According to HSE06 (partly with r2SCAN force constants) + T-matrix and Boltzmann transport, silicon-site vanadium in 4H-SiC (4H polytype, quasi-cubic Si site, q = -1, spin moment 2 μ<sub>B</sub>, defect density 1e20 cm⁻³, without phonon-carrier scattering) (remark: the same calculation in r2SCAN missed its lab check on dopants that give free carriers; the defect's scattering is probably a little low; leaves out scattering by the defect's spin or reorientation; from a small supercell, whose images affect the defect strongly) has an average phonon-defect relaxation rate 1/τ at 2 THz, force-constant change only of 0.14 ns⁻¹, an average phonon-defect relaxation rate 1/τ at 3 THz, force-constant change only of 0.76 ns⁻¹, an average phonon-defect relaxation rate 1/τ at 4 THz, force-constant change only of 2.8 ns⁻¹, an average phonon-defect relaxation rate 1/τ at 6 THz, force-constant change only of 54 ns⁻¹, an average phonon-defect relaxation rate 1/τ at 8 THz, force-constant change only of 120 ns⁻¹ and an average phonon-defect relaxation rate 1/τ at 12 THz, force-constant change only of 44 ns⁻¹.
At the PBEsol (partly with r2SCAN force constants) + T-matrix and Boltzmann transport level, oxygen-site nitrogen (N<sub>O</sub>) in β-Ga<sub>2</sub>O<sub>3</sub> (3-fold O site (bonded to 2 tetrahedral Ga), q = -1, without phonon–carrier scattering, defect density 1e20 cm⁻³) (remark: the same calculation in r2SCAN missed its lab check on dopants that give free carriers; the defect's scattering is probably a little low; the longest shear waves are probably too slow) shows an average phonon-defect relaxation rate 1/τ at 1 THz, force-constant change only of 0.052 ns⁻¹.
According to HSE06 (partly with r2SCAN force constants) + T-matrix and Boltzmann transport, Be on Al's site in zinc-blende AlAs [F-43m] (charge -1, no free-carrier scattering, 1e20 defects/cm³) (remark: the same calculation in r2SCAN missed its lab check on dopants that give free carriers; the defect's scattering is probably a little low) has an average phonon-defect relaxation rate 1/τ at 0.5 THz, force-constant change only of 0.00039 ns⁻¹, an average phonon-defect relaxation rate 1/τ at 1 THz, force-constant change only of 0.011 ns⁻¹, an average phonon-defect relaxation rate 1/τ at 1.5 THz, force-constant change only of 0.094 ns⁻¹, an average phonon-defect relaxation rate 1/τ at 2 THz, force-constant change only of 0.45 ns⁻¹, an average phonon-defect relaxation rate 1/τ at 3 THz, force-constant change only of 7.5 ns⁻¹ and an average phonon-defect relaxation rate 1/τ at 4 THz, force-constant change only of 4.3 ns⁻¹.
At the HSE06 (partly with r2SCAN force constants) + T-matrix and Boltzmann transport level, the fluorine interstitial (F<sub>i</sub>) in bixbyite In<sub>2</sub>O<sub>3</sub> ([defect] = 1×10²⁰ cm⁻³, q = -1, ignoring scattering from mobile carriers) (remark: the same calculation in r2SCAN missed its lab check on dopants that give free carriers; the defect's scattering is probably a little low) shows an average phonon-defect relaxation rate 1/τ at 0.5 THz, force-constant change only of 0.029 ns⁻¹, an average phonon-defect relaxation rate 1/τ at 1 THz, force-constant change only of 0.37 ns⁻¹, an average phonon-defect relaxation rate 1/τ at 1.5 THz, force-constant change only of 1.5 ns⁻¹, an average phonon-defect relaxation rate 1/τ at 2 THz, force-constant change only of 4.1 ns⁻¹, an average phonon-defect relaxation rate 1/τ at 3 THz, force-constant change only of 20 ns⁻¹ and an average phonon-defect relaxation rate 1/τ at 4 THz, force-constant change only of 31 ns⁻¹.